Simulation summary

According to r2SCAN+rVV10, Cd5TeSe4 in P3m1 has a mean net atomic charge of Cd from Bader analysis of 0.78 e, a mean net atomic charge of Te from Bader analysis of -0.61 e and a mean net atomic charge of Se from Bader analysis of -0.82 e.
At the r2SCAN+rVV10 level, Ba5GeBi2 in Pnma shows a mean net atomic charge of Ba from Bader analysis of 1.16 e, a mean net atomic charge of Ge from Bader analysis of -2.07 e and a mean net atomic charge of Bi from Bader analysis of -1.86 e.
According to r2SCAN meta-GGA, Mn3SiC in Cmcm has a mean net atomic charge of Mn from Bader analysis of 0.66 e, a mean net atomic charge of Si from Bader analysis of -0.57 e and a mean net atomic charge of C from Bader analysis of -1.40 e.
At the r2SCAN+rVV10 level, ReO₃Cl in #14 shows a mean net atomic charge of Re from Bader analysis of 2.79 e, a mean net atomic charge of O from Bader analysis of -0.80 e and a mean net atomic charge of Cl from Bader analysis of -0.38 e.
At the r2SCAN meta-GGA level, La₂Co₃Ru in #8 shows a mean net atomic charge of La from Bader analysis of 1.12 e, a mean net atomic charge of Co from Bader analysis of -0.42 e and a mean net atomic charge of Ru from Bader analysis of -0.98 e.
According to r2SCAN meta-GGA, Sr₂NiGe₃ in #69 has a mean net atomic charge of Sr from Bader analysis of 1.39 e, a mean net atomic charge of Ni from Bader analysis of -0.55 e and a mean net atomic charge of Ge from Bader analysis of -0.74 e.
At the r2SCAN meta-GGA level, Mg5Ga in Amm2 shows a mean net atomic charge of Ga from Bader analysis of -2.35 e.
According to r2SCAN meta-GGA, gasparite-(La) (lanthanum orthoarsenate) has a mean net atomic charge of La from Bader analysis of 2.31 e, a mean net atomic charge of As from Bader analysis of 2.82 e and a mean net atomic charge of O from Bader analysis of -1.28 e.
At the r2SCAN meta-GGA level, MnNi₇ in #225 shows a mean net atomic charge of Mn from Bader analysis of 0.67 e and a mean net atomic charge of Ni from Bader analysis of -0.10 e.
According to r2SCAN meta-GGA, Nd₂CdGe₂ in #127 has a mean net atomic charge of Nd from Bader analysis of 1.40 e, a mean net atomic charge of Cd from Bader analysis of -0.37 e and a mean net atomic charge of Ge from Bader analysis of -1.21 e.
At the r2SCAN meta-GGA level, Na4U3HfN8 in R-3m shows a mean net atomic charge of Na from Bader analysis of 0.84 e, a mean net atomic charge of U from Bader analysis of 2.40 e, a mean net atomic charge of Hf from Bader analysis of 2.39 e and a mean net atomic charge of N from Bader analysis of -1.62 e.
At the r2SCAN+rVV10 level, C2H6N8O5 in P-1 shows a mean net atomic charge of C from Bader analysis of 0.45 e, a mean net atomic charge of H from Bader analysis of 0.44 e, a mean net atomic charge of O from Bader analysis of -0.60 e and a mean net atomic charge of N from Bader analysis of -0.07 e.
According to r2SCAN meta-GGA, YIr₂Ga₂ in #139 has a mean net atomic charge of Y from Bader analysis of 1.85 e, a mean net atomic charge of Ir from Bader analysis of -1.12 e and a mean net atomic charge of Ga from Bader analysis of 0.19 e.
At the r2SCAN meta-GGA level, Cu2In2SeS3 in C2 shows a mean net atomic charge of Cu from Bader analysis of 0.50 e, a mean net atomic charge of In from Bader analysis of 1.25 e, a mean net atomic charge of Se from Bader analysis of -0.77 e and a mean net atomic charge of S from Bader analysis of -0.91 e.
At the r2SCAN meta-GGA level, Ba₇Pd₅ in #12 shows a mean net atomic charge of Ba from Bader analysis of 1.08 e and a mean net atomic charge of Pd from Bader analysis of -1.52 e.
According to r2SCAN+rVV10, Ba₂ErInS₅ in #36 has a mean net atomic charge of Ba from Bader analysis of 1.49 e, a mean net atomic charge of Er from Bader analysis of 1.95 e, a mean net atomic charge of In from Bader analysis of 1.30 e and a mean net atomic charge of S from Bader analysis of -1.25 e.
According to r2SCAN meta-GGA, La₄Ni₃Cu in #25 has a mean net atomic charge of La from Bader analysis of 1.14 e, a mean net atomic charge of Ni from Bader analysis of -1.17 e and a mean net atomic charge of Cu from Bader analysis of -1.05 e.
At the r2SCAN meta-GGA level, LiHoW2O8 in P2/c shows a mean net atomic charge of Li from Bader analysis of 0.92 e, a mean net atomic charge of Ho from Bader analysis of 2.30 e, a mean net atomic charge of W from Bader analysis of 3.10 e and a mean net atomic charge of O from Bader analysis of -1.18 e.
At the r2SCAN+rVV10 level, Sn₆TeSe₃S₂ in #12 shows a mean net atomic charge of Sn from Bader analysis of 0.91 e, a mean net atomic charge of Te from Bader analysis of -0.70 e, a mean net atomic charge of Se from Bader analysis of -0.89 e and a mean net atomic charge of S from Bader analysis of -1.03 e.
According to r2SCAN meta-GGA, Yb₃Ag₂ in #127 has a mean net atomic charge of Yb from Bader analysis of 1.02 e and a mean net atomic charge of Ag from Bader analysis of -1.53 e.
According to r2SCAN meta-GGA, MgAl₅ in #187 has a mean net atomic charge of Mg from Bader analysis of 1.39 e and a mean net atomic charge of Al from Bader analysis of -0.28 e.
At the r2SCAN meta-GGA level, Sr₆CaMg₂ in #12 shows a mean net atomic charge of Sr from Bader analysis of 0.55 e, a mean net atomic charge of Ca from Bader analysis of 0.72 e and a mean net atomic charge of Mg from Bader analysis of -2.00 e.
At the r2SCAN meta-GGA level, ordered Sr₀.₂₅Ca₀.₇₅SnO₃ in #6 shows a mean net atomic charge of Sr from Bader analysis of 1.61 e, a mean net atomic charge of Ca from Bader analysis of 1.61 e, a mean net atomic charge of Sn from Bader analysis of 2.57 e and a mean net atomic charge of O from Bader analysis of -1.39 e.
At the r2SCAN meta-GGA level, NiCuZn₄ in #12 shows a mean net atomic charge of Ni from Bader analysis of -0.31 e, a mean net atomic charge of Cu from Bader analysis of -0.18 e and a mean net atomic charge of Zn from Bader analysis of 0.12 e.
According to r2SCAN meta-GGA, SrTi2O5 in Cmcm has a mean net atomic charge of Sr from Bader analysis of 1.64 e, a mean net atomic charge of Ti from Bader analysis of 2.33 e and a mean net atomic charge of O from Bader analysis of -1.26 e.
At the r2SCAN meta-GGA level, Sr₂Rh₃PdGa₄ in #115 shows a mean net atomic charge of Sr from Bader analysis of 1.40 e, a mean net atomic charge of Rh from Bader analysis of -1.01 e, a mean net atomic charge of Pd from Bader analysis of -0.70 e and a mean net atomic charge of Ga from Bader analysis of 0.23 e.
At the r2SCAN meta-GGA level, Sc2ZrIr3 in P4/mmm shows a mean net atomic charge of Sc from Bader analysis of 1.63 e, a mean net atomic charge of Zr from Bader analysis of 1.74 e and a mean net atomic charge of Ir from Bader analysis of -1.67 e.
According to r2SCAN meta-GGA, NiPaU₂S₅ in #36 has a mean net atomic charge of Ni from Bader analysis of 0.20 e, a mean net atomic charge of Pa from Bader analysis of 2.01 e, a mean net atomic charge of U from Bader analysis of 1.85 e and a mean net atomic charge of S from Bader analysis of -1.18 e.
According to r2SCAN+rVV10, BaHfSb₂ in #166 has a mean net atomic charge of Ba from Bader analysis of 1.24 e, a mean net atomic charge of Hf from Bader analysis of 1.63 e and a mean net atomic charge of Sb from Bader analysis of -1.43 e.
At the r2SCAN meta-GGA level, Ni₉CuZn₂ in #123 shows a mean net atomic charge of Ni from Bader analysis of -0.08 e, a mean net atomic charge of Cu from Bader analysis of 0.05 e and a mean net atomic charge of Zn from Bader analysis of 0.32 e.
According to r2SCAN+rVV10, C₂₂H₁₄BrN₃ in #9 has a mean net atomic charge of C from Bader analysis of 0.11 e, a mean net atomic charge of H from Bader analysis of 0.12 e, a mean net atomic charge of N from Bader analysis of -1.29 e and a mean net atomic charge of Br from Bader analysis of -0.08 e.
According to r2SCAN+rVV10, RbCaInCl₄ in #107 has a mean net atomic charge of Rb from Bader analysis of 0.88 e, a mean net atomic charge of Ca from Bader analysis of 1.58 e, a mean net atomic charge of In from Bader analysis of 0.81 e and a mean net atomic charge of Cl from Bader analysis of -0.82 e.